Computed values

* cubic Y2O3, Si replacing Y (Si_{Y}), Y site type: 6 × O at mean 2.28 Å, spin polarization 0 μB at q = -1 and 1 μB at q = -2, metastable minimum used for q = -2: r2SCAN (remark: it has rearranged away from the named sites; one charge would lose its carrier to a band; such energies were too low in their lab check) E_abs for electron photoemission to the conduction band from q = -2 (vertical) 1.06 eV
* cubic GaAs, Os replacing Ga (Os_{Ga}), spin magnetic moments of 1 and 2 μB in charge states 0 and -1, respectively: DD-r²SCAN (remark: the spin is unsure; such values missed their lab check) E_abs for electron photoemission to the conduction band from q = -1 (vertical) 0.26 eV, vertical transition energy for radiative hole capture, initial charge state -1 1.08 eV
* A-type La2O3, C replacing La (C_{La}), net spin moment: 0 μB for charge -1, 1 μB for charge -2, metastable defect configuration for charge -1: HISS (remark: it has rearranged away from the named sites; one charge is never the lowest (negative U); the same atoms are lower as another defect; such values missed their lab check) E_abs for electron photoemission to the conduction band from q = -2 (vertical) 2.40 eV
* baddeleyite (ZrO2), Pt replacing Zr (Pt_{Zr}), net spin moment: 1 μB for charge -1, 0 μB for charge -2, metastable defect configuration for charge -2: r2SCAN (remark: one charge is never the lowest (negative U); such energies were too low in their lab check) E_abs for electron photoemission to the conduction band from q = -2 (vertical) 2.12 eV